Computed values

CO2/Ni(111) was studied in detailed balance with unit sticking on r²SCAN+rVV10//rev-vdW-DF2 (remark: the same calculation in rev-vdW-DF2 missed its lab check on binding energies), where its base-10 logarithm of the desorption rate constant in s⁻¹ at 200 °C equals 11.8, its base-10 logarithm of the desorption rate constant in s⁻¹ at 300 °C equals 12.0 and its base-10 logarithm of the desorption rate constant in s⁻¹ at 400 °C equals 12.2. Al-to-Ti transfer of CH3CH(CH2)CH3 on Al-terminated Al3Ti(110) (Al(CH3CH(CH2)CH3)3I* + TiI3* → Al(CH3CH(CH2)CH3)2I* + Ti(CH3CH(CH2)CH3)I3*) was studied in r²SCAN+rVV10//rev-vdW-DF2 (remark: the same calculation in rev-vdW-DF2 missed its lab check; may include the slab's own magnetism; only an estimate, as no saddle converged), where its transition-state energy relative to the separately adsorbed reactants equals 1.15 eV.